| Crystal | Space group | Theory | Directional harmonic mean hole mass ⟨1/m_h*⟩⁻¹ [m_0] |
|---|---|---|---|
| O7Sn2Sr3 | I4/mmm | r2SCAN+SOC | 1.346 |
| ordered AlP0.5As0.5 | Cm | DFT-LDA | 0.278 |